crystal	space group	case	method	remark	γ_surf [J m-2]
CdCuAgSiTe4 (1 1 0)	I-4, #82	-	r²SCAN+rVV10	-	0.6
NdPtSi (neodymium platinum silicide)	I41md, #109	(1 0 3) facet	r2SCAN meta-GGA	-	1.5
Na6MgTi3Si2O8(PO4)4	P1	(100) surface	r²SCAN+rVV10	perhaps lowered by a distortion	1.2
K2Cd3GeP4	Cm	(11-1) surface	r2SCAN meta-GGA	-	0.4
rhombohedral NbKO3 (12-32)	-	-	r2SCAN meta-GGA	-	1.0
AgIr2S4 (silver iridium sulfide)	Fd-3m, #227	(1 1 0) facet	r2SCAN meta-GGA	-	1.0
Nb-Be compound NbBe4	I4/mmm, #139	(1 0 2) facet	r2SCAN meta-GGA	-	3.0
Ti4GaN2	P63/mmc	(10-13) surface	r2SCAN meta-GGA	-	2.0
CaNd2Te4 (calcium neodymium telluride)	I-42d, #122	(2 1 1) facet	r²SCAN+rVV10	perhaps lowered by a distortion	0.6
LaVGe3 (lanthanum vanadium germanide)	P63/mmc, #194	(30-31) facet	DFT (PBEsol)	-	1.4
1T-CrTe2 (0001)	-	-	r²SCAN+rVV10	-	0.3
Nb7Ga24Bi	P4/mmm	(100) surface	r2SCAN meta-GGA	-	0.8
Y8Sc18SnN27 (yttrium scandium tin nitride)	P-3m1, #164	(20-21) facet	r2SCAN meta-GGA	-	1.5
Ba2Sn	Pnma	(111) surface	r²SCAN+rVV10	-	0.6
Zr3Ni2Ge3	Cmcm	(010) surface, no spin	r2SCAN meta-GGA	-	1.6
Ni-Pt compound Ni3Pt	Pmmm, #47	(0 3 1) facet	r2SCAN meta-GGA	-	2.1
Pd2Te (palladium telluride)	Pnma, #62	(1 1 0) facet	r2SCAN meta-GGA	-	0.5
Bi4Sb2S9 (1 0 1)	C2/c, #15	-	r²SCAN+rVV10	perhaps lowered by a distortion	0.3
NaCl-type DySb (1 0 0)	-	-	r2SCAN meta-GGA	-	0.6
Ti-Ta-Nb compound Ti2Ta4Nb5	P-1, #2	(1 1 -2) facet	r2SCAN meta-GGA	-	2.3
Be15GaSn16P32 (beryllium gallium tin phosphide)	P-4, #81	(1 1 2) facet	r2SCAN meta-GGA	-	0.9
SrBa2TeO6 (0001)	R-3, #148	-	r2SCAN meta-GGA	-	1.1
BaSi7P10	P1	(001) surface	r2SCAN meta-GGA	-	0.8
zeta-Sn3Cu10 (11-22)	P63/m, #176	-	r2SCAN meta-GGA	-	1.2
Hf-Co-Cu-Sn compound Hf2CoCuSn2	I-42d, #122	(1 0 2) facet, spin polarisation off	r2SCAN meta-GGA	-	2.0
Ho-In compound Ho2In	P63/mmc, #194	(21-30) facet	r2SCAN meta-GGA	-	1.1
Sn2Be2AsP3 (3 1 -1)	C2, #5	-	r²SCAN+rVV10	-	1.1
NiIrSb6	C2/m	(010) surface, no spin	r²SCAN+rVV10	-	0.8
ScHfGe4	Amm2	(102) surface	r2SCAN meta-GGA	-	1.2
Gd-Al compound GdAl4	Imma, #74	(0 1 1) facet	r2SCAN meta-GGA	-	1.2
Sc2SiSe (0 0 1)	I41/amd, #141	-	r²SCAN+rVV10	-	0.9
TiTe5 (titanium telluride)	Cmcm, #63	(0 1 0) facet	r²SCAN+D4	-	0.1